Computed values

Formula	Space group	Functional	net magnetic moment μ [μ_B/atom]
Be2Mg3N3F	P21/m	HSE06	0.00